Task: estimate the r²SCAN+rVV10 result for α-In2Se3-type AlInS3 QL, atomic order S-Al-S-In-S (bottom first) (coherent reversal at constant lattice from tetrahedral-bottom, octahedral-top, s = all-atom path length, polar form with tetrahedral site at bottom) (remark: not checked against measurements).
Answer: energy relative to the start at s = 2.57 Å 307.4 meV per 5-atom cell, energy relative to the start at s = 2.95 Å 336.1 meV per 5-atom cell, energy relative to the start at s = 3.33 Å 342.1 meV per 5-atom cell, energy relative to the start at s = 3.59 Å 338.1 meV per 5-atom cell, energy relative to the start at s = 3.91 Å 324.2 meV per 5-atom cell and energy relative to the start at s = 4.18 Å 313.7 meV per 5-atom cell